DFT results

Ti6CoNi5 (space group C2/m) by PBEsol -> volume per atom 13.3 Å3/atom
La5SnGe2 (space group Fmmm), V_La⁰ center (8-fold site), periodic cell with 32 atoms by r²SCAN -> mean density of states in a window of roughly ±0.4 eV centred on EF 0.851 states/eV per atom
V6IrAl (space group Pm-3), neutral V vacancy, 32-atom cell by LAK -> mean density of states in a window of roughly ±0.4 eV centred on EF 0.859 states/eV per atom
MgSc4Zr (space group P4/mmm) by r²SCAN -> formation enthalpy 0.01 eV/atom
LaAu2GaSn (space group P4/nmm) by LDA -> mean density of states in a window of roughly ±0.2 eV centred on EF 0.395 states/eV per atom
B82-Zr2Al by PBEsol -> mean density of states in a window of roughly ±0.4 eV centred on EF 0.953 states/eV per atom, shear modulus (VRH average) 57.30 GPa, aggregate Young's modulus Y (VRH) 146.5 GPa, second-order elastic constant C11 187.9 GPa, second-order elastic constant C12 93.07 GPa, second-order elastic constant C13 56.81 GPa
PNF2 (space group Cmc21), Ge_N center, site fraction 1/8 by CAM-B3LYP -> calculated energy of the lowest unoccupied state relative to the highest occupied state 4.770 eV, net spin magnetic moment per cell 1 μB, max. atomic spin moment ms 0.326 μB
MgHf2Pd9 (space group P4/mmm), Zn substituting for Pd (site 2 of 4), 1 in 18 by HISS -> mean density of states in a window of roughly ±0.4 eV centred on EF 0.143 states/eV per atom